{"formula": "monoclinic Ga4AuLa", "sg": "P2_1/m", "xc": "r2SCAN", "Au–Ga nearest-neighbor distance [angstrom]": 2.53, "nearest-neighbour Ga–Ga distance [angstrom]": 2.72, "La–Ga nearest-neighbor distance [angstrom]": 2.92}
{"formula": "HfZrSbP", "sg": "P63mc", "xc": "r2SCAN", "Hf–P nearest-neighbor distance [angstrom]": 2.58, "Zr–P nearest-neighbor distance [angstrom]": 2.61, "Hf–Sb nearest-neighbor distance [angstrom]": 2.93}
{"formula": "CuGa5", "sg": "Cmmm", "xc": "r2SCAN", "Cu–Ga nearest-neighbor distance [angstrom]": 2.43, "nearest-neighbour Ga–Ga distance [angstrom]": 2.68}
{"formula": "monoclinic Mo9O25", "sg": "Pc", "xc": "r²SCAN+U", "Mo–O nearest-neighbor distance [angstrom]": 1.74}
{"formula": "cubic SnInLaCa", "sg": "F-43m", "xc": "r2SCAN", "Ca–In nearest-neighbor distance [angstrom]": 3.38, "Ca–Sn nearest-neighbor distance [angstrom]": 3.38, "La–In nearest-neighbor distance [angstrom]": 3.38}
{"formula": "KSrGeCl5", "sg": "C2/c", "xc": "r²SCAN+rVV10", "Ge–Cl nearest-neighbor distance [angstrom]": 2.37, "Sr–Cl nearest-neighbor distance [angstrom]": 2.80, "K–Cl nearest-neighbor distance [angstrom]": 3.04}
{"formula": "tetragonal Ni2FeMgC", "sg": "P4/mmm", "xc": "r2SCAN", "Fe–C nearest-neighbor distance [angstrom]": 1.90, "Ni–C nearest-neighbor distance [angstrom]": 1.91, "Mg–Ni nearest-neighbor distance [angstrom]": 2.69}
{"formula": "rhombohedral In2Mg4Ac", "sg": "R-3m", "xc": "r2SCAN", "Mg–In nearest-neighbor distance [angstrom]": 2.90, "Ac–In nearest-neighbor distance [angstrom]": 3.51}
{"formula": "triclinic V2La2N5", "sg": "P1", "xc": "r2SCAN", "V–N nearest-neighbor distance [angstrom]": 1.71, "La–N nearest-neighbor distance [angstrom]": 2.46}
{"formula": "triclinic GaNpO6H2", "sg": "P-1", "xc": "r2SCAN", "O–H nearest-neighbor distance [angstrom]": 0.97, "Np–O nearest-neighbor distance [angstrom]": 1.89, "Ga–O nearest-neighbor distance [angstrom]": 1.90}
{"formula": "monoclinic C10H8Cl4N2Re", "sg": "Pc", "xc": "r²SCAN+rVV10", "H–C nearest-neighbor distance [angstrom]": 1.08, "N–C nearest-neighbor distance [angstrom]": 1.34, "N–Re nearest-neighbor distance [angstrom]": 2.12, "Re–Cl nearest-neighbor distance [angstrom]": 2.33}
{"formula": "YAgGe2", "sg": "P4/mmm", "xc": "r2SCAN", "Ag–Ge nearest-neighbor distance [angstrom]": 3.01, "Y–Ge nearest-neighbor distance [angstrom]": 3.01}
{"formula": "Ac4CuO7", "sg": "C2/m", "xc": "r2SCAN", "Cu–O nearest-neighbor distance [angstrom]": 1.90, "Ac–O nearest-neighbor distance [angstrom]": 2.36}
{"formula": "cubic Be17Os3", "sg": "Im-3", "xc": "r2SCAN", "nearest-neighbour Be–Be distance [angstrom]": 2.04, "Os–Be nearest-neighbor distance [angstrom]": 2.39}
{"formula": "zircon-type HoPO4", "xc": "r2SCAN", "P–O nearest-neighbor distance [angstrom]": 1.54, "Ho–O nearest-neighbor distance [angstrom]": 2.29}
{"formula": "monoclinic Al6Ga2Sc", "sg": "C2/m", "xc": "r2SCAN", "Ga–Al nearest-neighbor distance [angstrom]": 2.72, "nearest-neighbour Al–Al distance [angstrom]": 2.75, "Sc–Ga nearest-neighbor distance [angstrom]": 2.81}
{"formula": "orthorhombic Ga2Ba5As6", "sg": "Pbam", "xc": "r²SCAN+rVV10", "nearest-neighbour As–As distance [angstrom]": 2.48, "Ga–As nearest-neighbor distance [angstrom]": 2.50, "Ba–As nearest-neighbor distance [angstrom]": 3.26}
{"formula": "orthorhombic CsClF2", "sg": "Pnnm", "xc": "r2SCAN", "Cl–F nearest-neighbor distance [angstrom]": 1.87, "Cs–F nearest-neighbor distance [angstrom]": 3.03}
{"formula": "tetragonal NbAlCa2O6", "sg": "I4/m", "xc": "r2SCAN", "Al–O nearest-neighbor distance [angstrom]": 1.89, "Nb–O nearest-neighbor distance [angstrom]": 1.97, "Ca–O nearest-neighbor distance [angstrom]": 2.44}
{"formula": "monoclinic Pb2Tl2Te3", "sg": "C2/m", "xc": "r²SCAN+rVV10", "Pb–Te nearest-neighbor distance [angstrom]": 2.99, "Tl–Te nearest-neighbor distance [angstrom]": 3.19}
{"formula": "Sr4SbP2", "sg": "I-42d", "xc": "r²SCAN+rVV10", "Sr–P nearest-neighbor distance [angstrom]": 3.05, "Sr–Sb nearest-neighbor distance [angstrom]": 3.24}
{"formula": "rhombohedral Pu3K3TeS8", "sg": "R-3m", "xc": "r²SCAN+rVV10", "Te–S nearest-neighbor distance [angstrom]": 2.69, "Pu–S nearest-neighbor distance [angstrom]": 2.80, "K–S nearest-neighbor distance [angstrom]": 3.19}
{"formula": "monoclinic GaIr", "sg": "C2/m", "xc": "r2SCAN", "Ir–Ga nearest-neighbor distance [angstrom]": 2.55}
{"formula": "hexagonal Hf6Si2B", "sg": "P-62m", "xc": "r2SCAN", "Hf–B nearest-neighbor distance [angstrom]": 2.48, "Hf–Si nearest-neighbor distance [angstrom]": 2.81}